Calculated properties

aqueous cleavage of the Si-Si bond of SiH(OSiH3)(SiH3)-SiH3 (a cluster model of silicon's native oxide) by OH⁻ with N(CH3)4⁺, 3 extra explicit H2O, [preassociated etchant] = 1 M, associative mechanism by ωB97M-V/SMD//B3LYP-D4 (remark: this method missed its lab check) => electronic energy of the reactant complex relative to the separated reactants -30.1 kJ/mol, electronic energy of the first transition state relative to the separated reactants (Si-O forms and H transfer) -32.5 kJ/mol, electronic energy of the first intermediate relative to the separated reactants (adduct) -73.8 kJ/mol, electronic energy of the second transition state relative to the separated reactants (Si-Si breaks) -63.9 kJ/mol, electronic energy of the second intermediate relative to the separated reactants (with the bond broken and a new group on the center) -72.9 kJ/mol, electronic energy of the third transition state relative to the separated reactants (H transfer) -63.7 kJ/mol
aqueous cleavage of the Si-O bond of Si(OH)3-OB(OH)3⁻ (a cluster model of borosilicate glass) by HF2⁻ with NH4⁺, 3 extra explicit H2O, [preassociated etchant] = 1 M, associative mechanism by ωB97M-V/SMD//B3LYP-D4 (remark: this method missed its lab check) => electronic energy of the reactant complex relative to the separated reactants -77.8 kJ/mol, electronic energy of the first transition state relative to the separated reactants (Si-F forms) -41.6 kJ/mol, electronic energy of the first intermediate relative to the separated reactants (adduct) -62.0 kJ/mol, electronic energy of the second transition state relative to the separated reactants (H transfer) -30.6 kJ/mol, electronic energy of the second intermediate relative to the separated reactants (adduct) -68.1 kJ/mol, electronic energy of the third transition state relative to the separated reactants (Si-O breaks) -61.9 kJ/mol
H<sub>3</sub>PO<sub>4</sub>-mediated Ti–O bond scission in the TiO<sub>2</sub> model cluster Ti(OH)<sub>3</sub>-OTi(OH)<sub>3</sub> in water, no added explicit waters, c(etchant) = 1 mol dm⁻³, path starting with coordination of the new group to the metal by ωB97M-V/SMD//B3LYP-D4 (remark: this method missed its lab check; includes the metal's uptake of water; the metal may hold too few waters; forms with a further bridge, which can be much lower, were left out) => electronic energy of the reactant complex relative to the separated reactants -73.5 kJ/mol, electronic energy of the first transition state relative to the separated reactants (Ti-O forms) -68.5 kJ/mol, electronic energy of the first intermediate relative to the separated reactants (with the bond whole and a new group other than water on the metal) -95.6 kJ/mol, electronic energy of the second transition state relative to the separated reactants (Ti-O forms) -80.9 kJ/mol, electronic energy of the second intermediate relative to the separated reactants (with the bond whole and a new group other than water on the metal) -116.3 kJ/mol, electronic energy of the third transition state relative to the separated reactants (Ti-O breaks) -57.7 kJ/mol
NH<sub>3</sub>-induced splitting of the Si–N bond in a water-solvated silicon nitride cluster (Si(NHSiH<sub>3</sub>)<sub>3</sub>-NH<sub>2</sub>), extra explicit waters: 3, etchant: 1 M, mechanism: associative by ωB97M-V/SMD//B3LYP-D4 (remark: this method missed its lab check) => electronic energy of the reactant complex relative to the separated reactants -41.0 kJ/mol, electronic energy of the first transition state relative to the separated reactants (Si-O forms and H transfer) 1.6 kJ/mol, electronic energy of the first intermediate relative to the separated reactants (adduct) -16.9 kJ/mol, electronic energy of the second transition state relative to the separated reactants (H transfer) -4.5 kJ/mol, electronic energy of the second intermediate relative to the separated reactants (adduct) -69.9 kJ/mol, electronic energy of the third transition state relative to the separated reactants (Si-N forms) -11.6 kJ/mol
aqueous cleavage of the Si-C bond of SiH-CH2 at a corner of the cage Si4(CH2)6, whose other corners bear H (a cluster model of SiC) by F⁻, extra explicit waters: 3, etchant: 1 M, mechanism: associative by ωB97M-V/SMD//B3LYP-D4 (remark: this method missed its lab check) => electronic energy of the reactant complex relative to the separated reactants -24.8 kJ/mol, electronic energy of the first transition state relative to the separated reactants (Si-F forms) 65.2 kJ/mol, electronic energy of the intermediate relative to the separated reactants (adduct) 55.5 kJ/mol, electronic energy of the second transition state relative to the separated reactants (Si-C breaks and 2 H transfers) 113.0 kJ/mol, electronic energy of the product complex relative to the separated reactants -30.1 kJ/mol
Ge–O bond cleavage of the Ge(GeH<sub>3</sub>)<sub>2</sub>(OH)–OGeH<sub>3</sub> cluster (native GeOx model) by OH⁻ in water, extra explicit waters: 3, etchant: 1 M, mechanism: associative by ωB97M-V/SMD//B3LYP-D4 (remark: this method missed its lab check) => electronic energy of the reactant complex relative to the separated reactants -58.3 kJ/mol, electronic energy of the first transition state relative to the separated reactants (Ge-O forms and H transfer) -26.8 kJ/mol, electronic energy of the intermediate relative to the separated reactants (adduct) -55.5 kJ/mol, electronic energy of the second transition state relative to the separated reactants (Ge-O breaks) -43.1 kJ/mol, electronic energy of the product complex relative to the separated reactants -56.9 kJ/mol
Si-N bond breaking by 2 HF (aqueous, Si3N4 cluster model Si(OH)F<sub>2</sub>-NHSiH<sub>3</sub>), 3 extra explicit H2O, [preassociated etchant] = 1 M, associative mechanism by ωB97M-V/SMD//B3LYP-D4 (remark: this method missed its lab check) => electronic energy of the reactant complex relative to the separated reactants -34.8 kJ/mol, electronic energy of the first transition state relative to the separated reactants (Si-F forms and H transfer) -23.0 kJ/mol, electronic energy of the first intermediate relative to the separated reactants (adduct) -59.9 kJ/mol, electronic energy of the second transition state relative to the separated reactants (H transfer) -55.4 kJ/mol, electronic energy of the second intermediate relative to the separated reactants (adduct) -85.0 kJ/mol, electronic energy of the product complex relative to the separated reactants -140.7 kJ/mol
the aqueous oxidation of the Si-Si bond of SiH(SiH3)2-SiH3 (a cluster model of silicon) by H2O2, 1 further explicit water, etchant at 1 mol/L, multistep oxidation by ωB97M-V/SMD//B3LYP-D4 (remark: this method missed its lab check) => electronic energy of the reactant complex relative to the separated reactants -18.8 kJ/mol, electronic energy of the first transition state relative to the separated reactants (Si-O forms) 82.5 kJ/mol, electronic energy of the intermediate relative to the separated reactants (with the bond whole) 79.4 kJ/mol, electronic energy of the second transition state relative to the separated reactants (Si-O forms, Si-Si breaks and O-O breaks) 84.4 kJ/mol, electronic energy of the product complex relative to the separated reactants -503.5 kJ/mol
H<sub>3</sub>PO<sub>4</sub>-mediated Si–O bond scission in the SiO<sub>2</sub> model cluster Si(OH)<sub>3</sub>-OSi(OH)<sub>3</sub> in water, extra explicit waters: 2, etchant: 1 M, mechanism: associative by ωB97M-V/SMD//B3LYP-D4 (remark: this method missed its lab check) => electronic energy of the reactant complex relative to the separated reactants -71.3 kJ/mol, electronic energy of the first transition state relative to the separated reactants (Si-O forms) -29.6 kJ/mol, electronic energy of the first intermediate relative to the separated reactants (adduct) -31.9 kJ/mol, electronic energy of the second transition state relative to the separated reactants (H transfer) -1.3 kJ/mol, electronic energy of the second intermediate relative to the separated reactants (adduct) -10.7 kJ/mol, electronic energy of the third transition state relative to the separated reactants (Si-O breaks) 5.5 kJ/mol
aqueous cleavage of the Ge-Ge bond of GeH3-GeH3 (a cluster model of germanium) by acid hydrolysis with H3O⁺, 3 extra explicit H2O, [etchant] = 1 M, direct route, no adduct by ωB97M-V/SMD//B3LYP-D4 (remark: this method missed its lab check) => electronic energy of the reactant complex relative to the separated reactants -21.9 kJ/mol, electronic energy of the transition state relative to the separated reactants (Ge-O forms, Ge-Ge breaks and 2 H transfers) 147.2 kJ/mol, electronic energy of the product complex relative to the separated reactants -8.7 kJ/mol
the aqueous cleavage of the Si-H bond of SiH3-H by water (helped by NH3), 3 further explicit waters, etchant at 1 mol/L, associative path by ωB97M-V/SMD//B3LYP-D4 (remark: this method missed its lab check) => electronic energy of the reactant complex relative to the separated reactants -14.4 kJ/mol, electronic energy of the first transition state relative to the separated reactants (Si-O forms and H transfer) 28.3 kJ/mol, electronic energy of the first intermediate relative to the separated reactants (adduct) 17.7 kJ/mol, electronic energy of the second intermediate relative to the separated reactants (with the bond broken and a new group on the center) 37.8 kJ/mol, electronic energy of the third transition state relative to the separated reactants (H transfer) 39.8 kJ/mol, electronic energy of the product complex relative to the separated reactants -60.1 kJ/mol
Si–N bond cleavage in water of the SiON model cluster Si(OSiH<sub>3</sub>)<sub>3</sub>–NHSiH<sub>3</sub> by HF with added HCl, 3 extra explicit H2O, [preassociated etchant] = 1 M, associative mechanism by ωB97M-V/SMD//B3LYP-D4 (remark: this method missed its lab check) => electronic energy of the reactant complex relative to the separated reactants -51.1 kJ/mol, electronic energy of the first transition state relative to the separated reactants (Si-F forms and 2 H transfers) -43.0 kJ/mol, electronic energy of the intermediate relative to the separated reactants (adduct) -96.8 kJ/mol, electronic energy of the second transition state relative to the separated reactants (Si-N breaks) -70.2 kJ/mol, electronic energy of the product complex relative to the separated reactants -136.4 kJ/mol
cleavage of the Hf–O bond of the hafnium silicate cluster model Hf(OSiH<sub>3</sub>)<sub>2</sub>(OH)-OSiH<sub>3</sub> by HF<sub>2</sub>⁻ in water, extra explicit waters: 3, etchant: 1 M, path: new group binds to the metal first by ωB97M-V/SMD//B3LYP-D4 (remark: this method missed its lab check; includes the metal's uptake of water; the metal may hold too few waters; forms with a further bridge, which can be much lower, were left out) => electronic energy of the reactant complex relative to the separated reactants -136.7 kJ/mol, electronic energy of the first transition state relative to the separated reactants (Hf-F forms) -94.6 kJ/mol, electronic energy of the first intermediate relative to the separated reactants (with the bond whole and a new group other than water on the metal) -174.4 kJ/mol, electronic energy of the second transition state relative to the separated reactants (Hf-F forms) -143.1 kJ/mol, electronic energy of the second intermediate relative to the separated reactants (with the bond whole and a new group other than water on the metal) -205.3 kJ/mol, electronic energy of the third transition state relative to the separated reactants (H transfer) -164.7 kJ/mol
the aqueous cleavage of the Si-O bond of Si(OH)3-OB(OH)2 (a cluster model of borosilicate glass) by F⁻ with NH4⁺, 3 further explicit waters, etchant at 1 mol/L, its parts already together, associative path by ωB97M-V/SMD//B3LYP-D4 (remark: this method missed its lab check) => electronic energy of the reactant complex relative to the separated reactants -69.7 kJ/mol, electronic energy of the first transition state relative to the separated reactants (Si-F forms) -37.5 kJ/mol, electronic energy of the intermediate relative to the separated reactants (adduct) -72.4 kJ/mol, electronic energy of the second transition state relative to the separated reactants (Si-O breaks) -28.4 kJ/mol, electronic energy of the product complex relative to the separated reactants -49.9 kJ/mol
the aqueous cleavage of the Si-O bond of Si(OH)3-OGe(OH)3 (a cluster model of SiGe's oxide) by HF with H3PO4, 3 further explicit waters, etchant at 1 mol/L, its parts already together, associative path by ωB97M-V/SMD//B3LYP-D4 (remark: this method missed its lab check) => electronic energy of the reactant complex relative to the separated reactants -59.4 kJ/mol, electronic energy of the first transition state relative to the separated reactants (Si-F forms and H transfer) -23.4 kJ/mol, electronic energy of the first intermediate relative to the separated reactants (adduct) -60.6 kJ/mol, electronic energy of the second transition state relative to the separated reactants (H transfer) -51.6 kJ/mol, electronic energy of the second intermediate relative to the separated reactants (adduct) -66.5 kJ/mol, electronic energy of the third transition state relative to the separated reactants (Si-O breaks) -55.9 kJ/mol
Si-Si bond cleavage in SiF<sub>3</sub>-SiH(SiH<sub>3</sub>)<sub>2</sub> (a cluster model of silicon) by HF in aqueous solution, extra explicit waters: 3, etchant: 1 M, mechanism: associative by ωB97M-V/SMD//B3LYP-D4 (remark: this method missed its lab check) => electronic energy of the reactant complex relative to the separated reactants -29.5 kJ/mol, electronic energy of the first transition state relative to the separated reactants (Si-F forms and H transfer) -25.9 kJ/mol, electronic energy of the first intermediate relative to the separated reactants (adduct) -60.8 kJ/mol, electronic energy of the second transition state relative to the separated reactants (Si-Si breaks) 36.5 kJ/mol, electronic energy of the second intermediate relative to the separated reactants (with the bond broken and a new group on the center) 30.7 kJ/mol, electronic energy of the product complex relative to the separated reactants -151.4 kJ/mol